Calculated properties

compound; space group; method; DOS at EF [per eV per atom]
Ti4W; P21/m; r2SCAN; 1.23
Nb2CoNi3; P63/mmc, No. 194; r2SCAN; 1.29
CoMnS4; P21/c; r2SCAN; 0.24
V2RhIr9; P4/mmm, No. 123; r2SCAN; 0.79
MnNi2; C2/m, No. 12; r2SCAN; 0.47
YSc2RhIn3Ge2; Amm2, No. 38; r2SCAN; 0.29
TaBe; Cmcm, No. 63; r2SCAN; 0.60
CrRh9Ir2; P4/mmm, No. 123; r2SCAN; 1.04
Ni6ZnB3; Cmc21, No. 36; r2SCAN; 0.37
Ti8Al4CN3; P-3m1, No. 164; r2SCAN; 0.45
Ba4GeI3; P2/c, No. 13; r2SCAN+rVV10; 0.35
La2Cu7Al3; P2/m; r2SCAN; 0.45
Zr5Sn3N; P63/mcm, No. 193; r2SCAN; 0.50
LaMgNi2Ge2; P-3m1; r2SCAN; 0.63
V4W2Al3; P-1, No. 2; r2SCAN; 0.54
Mn2RhGe; F-43m, No. 216; r2SCAN; 0.41